Within DD-r²SCAN, the (Mg_Hf–V_O) defect complex in baddeleyite-type hafnium oxide (O site, CN = 3 (Hf), d_avg = 2.08 Å, M = 1 μB (q = +1), 0 μB (q = 0)) (remark: one charge is never the lowest (negative U)) is found to have a (+1/0) CTL above the VBM of 1.23 eV and a (+1/0) CTL below the CBM of 5.35 eV.

Within DD-r²SCAN, substitutional vanadium on the silicon site complexed with a missing carbon atom in 4H-silicon carbide (on the C h site and the Si h site, net spin polarization 2 μB in the +1 charge state and 1 μB in the 0 charge state) (remark: the spin is unsure) is found to have a (+1/0) CTL above the VBM of 1.62 eV and a (+1/0) CTL below the CBM of 1.88 eV.

Within DD-RSH-CAM, Co_Sc in C-type scandium oxide (at the 8a Wyckoff position with 6 O nearest neighbours, average distance 2.12 Å) (remark: less sure for a partly filled d or f shell; the host's gap may be too wide; this method missed its lab check) is found to have a (+1/0) CTL above the VBM of 1.37 eV, a (+1/0) CTL below the CBM of 5.91 eV, a (0/−1) CTL above the VBM of 2.97 eV and a (0/−1) CTL below the CBM of 4.30 eV.

The (Se_P–H_i) defect complex in zinc-blende indium phosphide (F-43m, #216) (charge-state-specific ground-state geometry) was studied in r2SCAN (remark: the pair may not be bound), where its (+2/0) CTL above the VBM equals 0.55 eV, its linear pressure coefficient of ε(+2/0) − E_VBM equals -43 meV/GPa and its d(EC − ET)/dp, +2/0 level equals 128 meV/GPa.

Within r2SCAN, Ta_i in α-alumina (spin state with total moment 1 μB for defect charge +2 and 2 μB for defect charge +1) (remark: one charge is never the lowest (negative U); this method missed its lab check) is found to have a (+2/+1) CTL above the VBM of 4.40 eV and a (+2/+1) CTL below the CBM of 2.75 eV.

Within HSE06, Mg_i in Ga3AlP4 (P-43m, #215) (ordered phase of the alloy) (remark: a lower state may be missing; this method missed its lab check) is found to have a (+2/0) CTL above the VBM of 1.80 eV and a (+2/0) CTL below the CBM of 0.49 eV.

Within HSE06, N_O in HZO (HfZrO4) (Pc, #7) (on the O sublattice with 2 Hf and 1 Zr neighbours, average bond length 2.11 Å, total magnetization 0 μB for q = +1 and 1 μB for q = 0) (remark: one charge is never the lowest (negative U)) is found to have a (+1/0) CTL above the VBM of 1.89 eV and a (+1/0) CTL below the CBM of 3.73 eV.

Within HISS, C on Si's site next to Ti on Si's site in beta-Si3N4 (P63/m) (net spin 0 μB at charge -2 and 1 μB at charge -3, in a metastable form at charge -2) (remark: it has rearranged away from the named sites; this method missed its lab check) is found to have a (−2/−3) CTL above the VBM of 4.61 eV and a (−2/−3) CTL below the CBM of 2.01 eV.